Simulation summary

hybrid DFT (HSE06) predicts that Mg on In's site near the interface of amorphous HfO2 on amorphous In3GaZn2O8 (1.1 Å into the amorphous In3GaZn2O8 from interface 2, at a site bonded to 6 O) (remark: one site in one model; a metastable level; not converged with the cell's size; this method missed its lab check) has a 0/-1 trap level above the valence band edge of amorphous In₃GaZn₂O₈ of 1.01 eV, a CTL (0/-1) depth below the a-In₃GaZn₂O₈ CBM of 1.25 eV, a 0/-1 trap level above the valence band edge of amorphous HfO₂ of 1.02 eV and a CTL (0/-1) depth below the a-HfO₂ CBM of 4.54 eV.